formula & space group & system & method & result \\
\hline
BaAg2PtSi & I4mm & - & r2SCAN & resistivity at 300 K 61 μΩ cm \\
monoclinic molybdenum diarsenide & C2/m & at 5 GPa & PET-OMAD-S (machine-learned potential) & shear modulus (Hill average) 93.00 GPa; Young's modulus (Hill average) 235.4 GPa; Poisson's ratio (Hill average) 0.266; longitudinal speed of sound in a polycrystal 5.856 km/s; transverse speed of sound in a polycrystal 3.308 km/s; elastic Debye temperature 434.6 K \\
MoPd4 & R-3m & +1.5% biaxial strain in the (0001) plane & PBEsol & lowest optical phonon at the zone centre (negative if imaginary) 59.69 cm⁻¹ \\
rhombohedral Ga$_3$In$_2$As$_4$Sb & R3m & - & PBEsol & volume 26 Å³/atom \\